Computed values

formula  symmetry  case  theory  result
Ag2AuIn  Fm-3m, cubic  -  PBE  lowest ω_opt(Γ) (< 0 if imaginary) 82.12 cm-1
InSbSe3  R3m  +1.5% biaxial strain in the (0001) plane  LDA  V/N 25 Å^3/atom
SnGeSe2  P21/m  -  rev-vdW-DF2  V/N 26 Å^3/atom
titanic chloride (TiCl4)  P2/c, monoclinic  biaxial ε∥ = -2.4%, (001) plane  PBE+D3(BJ)  energy relative to the unstrained structure 2.855 meV/atom; mean in-plane stress (negative in compression) -0.495 GPa
Hf3ZrO8  Cmmm, orthorhombic  -  SCAN  computed minimum direct energy gap 3.942 eV
ZrTiS3Se  P3m1  +1% uniaxial strain along [11-20]  r2SCAN+D3(BJ)  strain averaged over the two transverse directions -0.190 %
Ru2PtNi  Cmmm, orthorhombic  -  PBE  formation energy from the elements 0.1 eV atom⁻¹
Cu2SnGeO6  R3, rhombohedral  -  mBJ  largest atomic spin magnetic moment 0.780 Bohr magnetons